Relaxed structures from a DFT study of the step HfCl4 → HfCl3* + Cl* on bare InAs(110)

They can include metastable forms, forms that only their symmetry keeps from distorting, and reference structures, such as a clean host or a free molecule. Many lattices were held, and may come from another functional. Learned potentials proposed many of the starting structures, and made any amorphous part.

A slab (30 As, 4 Cl, 1 Hf and 30 In atoms), relaxed in r2SCAN+rVV10 with the first 24 atoms held:
65
Lattice="12.9027 0 0 0 12.1648 0 0 0 23" pbc="T T F"
As 2.15 1.718 4.751
As 6.451 1.719 4.75
As 10.752 1.718 4.751
As 2.151 7.801 4.75
As 6.451 7.801 4.75
As 10.752 7.801 4.75
In 0 0.429 5.473
In 4.301 0.43 5.473
In 8.601 0.43 5.473
In 0 6.512 5.473
In 4.301 6.512 5.473
In 8.602 6.512 5.473
In 2.15 3.001 7.076
In 6.451 3 7.076
In 10.753 3.001 7.076
In 2.151 9.083 7.076
In 6.451 9.083 7.076
In 10.752 9.083 7.076
As 0 4.536 7.171
As 4.301 4.535 7.17
As 8.602 4.535 7.17
As 0 10.617 7.171
As 4.301 10.618 7.171
As 8.602 10.618 7.171
As 2.141 1.549 9.314
As 6.447 1.518 9.285
As 10.761 1.546 9.322
In 0 6.064 9.333
In 4.292 6.092 9.307
In 8.604 6.099 9.3
As 2.137 7.631 9.313
As 6.447 7.646 9.33
As 10.763 7.631 9.312
In 0.002 12.146 9.333
In 4.274 12.159 9.321
In 8.619 12.162 9.311
In 6.434 3.116 11.383
As 8.624 4.554 11.437
As 8.59 10.569 11.43
As 0.027 4.51 11.475
As 4.261 4.571 11.465
As 0.004 10.6 11.479
As 4.279 10.641 11.451
In 2.175 2.94 11.583
In 10.762 3.01 11.551
In 10.763 9.047 11.57
In 2.17 9.06 11.565
In 6.391 9.072 11.601
In 8.806 0.328 13.132
In 0.03 0.402 13.187
In 0.013 6.488 13.179
In 4.307 6.499 13.249
In 8.579 6.477 13.205
In 4.07 0.035 13.548
As 6.432 1.474 13.51
As 2.127 1.74 13.933
As 10.801 1.74 13.917
As 2.14 7.802 13.908
As 6.459 7.815 13.919
As 10.752 7.769 13.89
Cl 8.413 4.402 15.447
Hf 6.518 3.042 15.54
Cl 4.594 4.358 15.502
Cl 4.472 10.836 15.467
Cl 6.592 1.716 17.4

A slab (30 As, 4 Cl, 1 Hf and 30 In atoms), relaxed in rev-vdW-DF2 with the first 24 atoms held:
65
Lattice="12.9027 0 0 0 12.1648 0 0 0 23" pbc="T T F"
As 2.15 1.718 4.751
As 6.451 1.719 4.75
As 10.752 1.718 4.751
As 2.151 7.801 4.75
As 6.451 7.801 4.75
As 10.752 7.801 4.75
In 0 0.429 5.473
In 4.301 0.43 5.473
In 8.601 0.43 5.473
In 0 6.512 5.473
In 4.301 6.512 5.473
In 8.602 6.512 5.473
In 2.15 3.001 7.076
In 6.451 3 7.076
In 10.753 3.001 7.076
In 2.151 9.083 7.076
In 6.451 9.083 7.076
In 10.752 9.083 7.076
As 0 4.536 7.171
As 4.301 4.535 7.17
As 8.602 4.535 7.17
As 0 10.617 7.171
As 4.301 10.618 7.171
As 8.602 10.618 7.171
As 6.441 1.536 9.326
In 4.292 6.086 9.346
In 8.606 6.09 9.339
As 10.765 7.646 9.349
In 8.615 12.159 9.347
As 2.137 1.571 9.357
As 10.762 1.56 9.356
In 0 6.059 9.362
As 2.134 7.646 9.352
As 6.449 7.658 9.367
In 0.003 12.142 9.365
In 4.269 12.154 9.358
In 6.428 3.107 11.473
As 0.025 4.525 11.538
As 4.253 4.593 11.547
As 8.626 4.566 11.513
As 0.005 10.61 11.541
As 4.273 10.638 11.513
As 8.586 10.568 11.489
In 10.763 2.995 11.625
In 10.766 9.032 11.65
In 2.17 2.937 11.668
In 2.163 9.034 11.654
In 6.387 9.049 11.684
In 8.804 0.322 13.237
In 0.024 0.405 13.299
In 0.008 6.489 13.297
In 8.573 6.491 13.318
In 4.296 6.514 13.378
In 4.038 0.017 13.644
As 6.409 1.468 13.626
As 10.793 1.773 14.043
As 10.749 7.807 14.026
As 2.124 1.774 14.066
As 2.126 7.844 14.059
As 6.456 7.856 14.065
Cl 4.415 10.728 15.534
Cl 8.427 4.342 15.589
Hf 6.514 2.997 15.694
Cl 4.584 4.319 15.662
Cl 6.579 1.601 17.517

A slab (30 As, 4 Cl, 1 Hf and 30 In atoms), relaxed in PBEsol with the first 24 atoms held:
65
Lattice="12.9027 0 0 0 12.1648 0 0 0 23" pbc="T T F"
As 2.15 1.718 4.751
As 6.451 1.719 4.75
As 10.752 1.718 4.751
As 2.151 7.801 4.75
As 6.451 7.801 4.75
As 10.752 7.801 4.75
In 0 0.429 5.473
In 4.301 0.43 5.473
In 8.601 0.43 5.473
In 0 6.512 5.473
In 4.301 6.512 5.473
In 8.602 6.512 5.473
In 2.15 3.001 7.076
In 6.451 3 7.076
In 10.753 3.001 7.076
In 2.151 9.083 7.076
In 6.451 9.083 7.076
In 10.752 9.083 7.076
As 0 4.536 7.171
As 4.301 4.535 7.17
As 8.602 4.535 7.17
As 0 10.617 7.171
As 4.301 10.618 7.171
As 8.602 10.618 7.171
In 4.275 -0.001 9.317
In 8.619 0.003 9.308
As 6.447 1.523 9.285
As 2.14 1.551 9.31
As 10.762 1.55 9.32
In -0.001 6.067 9.327
In 4.292 6.1 9.302
In 8.608 6.104 9.297
As 2.135 7.634 9.308
As 6.45 7.65 9.327
As 10.764 7.636 9.309
In 0.002 12.15 9.329
In 6.432 3.117 11.389
As 8.623 4.558 11.435
As 4.279 10.638 11.442
As 8.587 10.569 11.421
In 10.761 3.011 11.548
As 0.025 4.514 11.469
As 4.255 4.572 11.457
As 0.004 10.603 11.475
In 2.168 2.94 11.574
In 2.166 9.06 11.558
In 6.389 9.071 11.596
In 10.762 9.052 11.565
In 8.808 0.351 13.101
In 0.005 6.516 13.144
In 0.029 0.418 13.169
In 4.298 6.508 13.231
In 8.573 6.494 13.192
In 4.062 0.03 13.537
As 6.422 1.467 13.509
As 2.128 1.749 13.928
As 10.8 1.754 13.913
As 2.134 7.816 13.903
As 6.448 7.828 13.92
As 10.747 7.784 13.885
Cl 8.425 4.386 15.424
Cl 4.44 10.807 15.441
Hf 6.524 3.048 15.528
Cl 4.605 4.357 15.478
Cl 6.585 1.732 17.391
